crystal & symmetry & system & method & remark & result \\
\hline
wurtzite GaN containing 33.3 at.% lanthanum relative to total cations & - & cell and ions relaxed to zero stress, one Ga32La16N48 SQS cell, single ferroelectric domain & DFT (PBEsol) & the same calculation in r2SCAN+rVV10 missed its lab check & piezoelectric coefficient d33 16.8 pm/V; piezoelectric coefficient d31 -11.1 pm/V; piezoelectric coefficient d15 -23.6 pm/V; d33,f of a substrate-clamped film along the c axis 5.70 pm/V \\
CaAg intermetallic & Cmcm & - & DFT (r2SCAN) & not checked against measurements & combined area of the spin-up and spin-down Fermi surfaces 22.4 Å⁻²; mean Fermi velocity vF 7.11 ×10⁵ m/s; g(EF), electronic density of states per atom at the Fermi level 0.649 states/(eV atom) \\
aqueous-phase scission of the silicon–oxygen bond in Si(OSiH3)(OH)F-OSiH3 (a molecular model for SiO2) by H3PO4 & - & explicit solvation by 3 further H2O, 1 mol dm⁻³ etchant, by an associative mechanism & ωB97M-V/C-PCM//B3LYP-D4 & this method missed its lab check; the change with temperature is unreliable & log10 of the Eyring rate constant per bond (s⁻¹) at 80 °C and 1 M etchant 2.3; log10 of the Eyring rate constant per bond (s⁻¹) at 160 °C and 1 M etchant 2.1 \\
YNi4B (yttrium nickel boride) & P6/mmm & - & r2SCAN + SOC + Boltzmann transport & the same calculation in r2SCAN missed its lab check & a-axis phonon-limited resistivity at 295 K 28.9 μΩ cm; ρph along the c axis at 295 K 9.93 μΩ cm; ρph,avg at 295 K (average over directions) 17.7 μΩ cm \\
SiCl3CH3 adsorbed on Co/Si-terminated CoSi(100) & - & - & detailed balance with unit sticking on rev-vdW-DF2 & this method missed its lab check on binding energies; an adsorbed state has a lower form, perhaps behind a barrier & log10 k_des (s⁻¹) at 200 °C 9.8; log10 k_des (s⁻¹) at 300 °C 10.9; log10 k_des (s⁻¹) at 400 °C 11.6 \\
nitrided SiO2 on Si0.75Ge0.25(110) strained to Si & - & Ge atom (bonded to 3 Si at 2.38 to 2.40 Å and 1 Ge at 2.44 Å; 6.6 Å into the Si0.75Ge0.25 from the interface) in a stack & PBEsol ΔSCF on HSE06 geometries & atoms' shifts narrowly missed their lab check; one small model of the interface & ΔBE(Ge 2p) vs. the Si0.75Ge0.25 interior mean 0.03 eV; initial-state component of the germanium 2p chemical shift from the mean peak position inside the Si0.75Ge0.25 0.03 eV; ΔBE(Ge 2p) from final-state screening (vs. Si0.75Ge0.25 interior average) 0.00 eV \\
Si2N2O & Cmc21 & H_i–O_N complex, charge +1, spin 1/2, about C1 symmetry, nucleus: N with 3 Si at 1.72 to 1.73 Å, 2.52 Å from the atom with the most spin & r2SCAN on HSE06 geometries & this charge is never the stable one & ¹⁴N nuclear quadrupole coupling constant -2.08 MHz; integrated spin magnetization in the atom's Voronoi volume 0.039 electrons \\
pristine amorphous HfO2 surface & - & reaction Hf(CH3COO)2* + CH3COOH(g) → Hf(CH3COO)3* + H* (on O) at a top Hf atom (originally bonded to 5 O), A = 1.19 nm² per surface cell & ωB97M-V//r2SCAN+rVV10 & not checked against measurements; a state may be metastable; one patch of a glass that a learned potential made & ligand-uptake reaction energy -1.19 eV \\